DFT results

[GGA-PBEsol] Mo5V3N8 (P-6m2), titanium-on-vanadium substitution (site 1 of 2), dopant: Ti, 11.1%: density of states within about 0.4 eV of the Fermi energy = 0.466 states/eV per atom
[MACE-MPA-0 (machine-learned potential)] In2GaP2As (Pm), neutral In vacancy (site 1 of 4), 24-atom cell, from the pure elements: formation energy = 2.87 eV
[HSE06] Ru4Y2BCP2 (C2/m): density of states within about 0.4 eV of the Fermi energy = 0.340 states/eV per atom
[GGA-PBEsol] LiH2OCl (Pmma), nitrogen-on-oxygen substitution, sublattice concentration 1/8: substitution energy E_sub = 4.62 eV
[r2SCAN+D3(BJ)] VNb3TaN5 (P3m1), neutral vacancy on the niobium sublattice (site 3 of 3), 40-site supercell: density of states within about 0.4 eV of the Fermi energy = 0.221 states/eV per atom
[r²SCAN] InPd3 (Pm-3m), antimony-on-indium substitution, sublattice concentration 1/8: density of states within about 0.4 eV of the Fermi energy = 0.666 states/eV per atom
[r²SCAN] Mn2FeS4 (Cm): density of states within about 0.4 eV of the Fermi energy = 0.457 states/eV per atom, highest spin magnetic moment among all atomic sites = 3.862 μ_B
[HSE06] Cu2MgSiSe3Te (Cm): effective mass of electrons = 0.17 m_0
[GGA-PBEsol] Al5AuRu4 (P4/mmm), (110) facet, 8.6 Å thick film: density of states within about 0.2 eV of the Fermi energy = 0.677 states/eV per atom
[SevenNet-0 (machine-learned potential)] CaPd2In7 (I4/mmm), neutral In-on-Pd antisite, 30-atom cell, from the pure elements: formation energy = 1.52 eV
[HSE06] Al5Ni3PtRu (P4mm), (110) facet, 6.3 Å thick film (remark: doubtful: it includes the strain energy of another functional's geometry): specific surface energy = 1.77 J m-2
[GGA-PBEsol] InCuAu3 (P2_1/c), (001) facet, 16.6 Å thick film: electron work function = 4.64 eV
[HSE06] epsilon-tantalum(III) nitride (P-62m), iridium-on-tantalum substitution (6-fold site), sublattice concentration 1/18: substitution energy E_sub = 5.13 eV
[HSE06] LiSrP (P63/mmc), neutral Sr vacancy, 24-atom cell: theoretical largest energy gap near the Fermi level = 1.757 eV, theoretical HOMO-LUMO gap = 0.000 eV
[vdW-DF-cx] ZnCd2S3 (Cm), phosphorus-on-sulfur substitution (site 5 of 6), sublattice concentration 1/18: theoretical largest energy gap near the Fermi level = 1.241 eV, theoretical HOMO-LUMO gap = 0.000 eV
[HSE06] Zn3Cu4 (I4/mmm), gallium-on-zinc substitution (next to 6 Cu and 8 Zn), sublattice concentration 1/15 (remark: doubtful: it includes the strain energy of another functional's geometry): substitution energy E_sub = 0.00 eV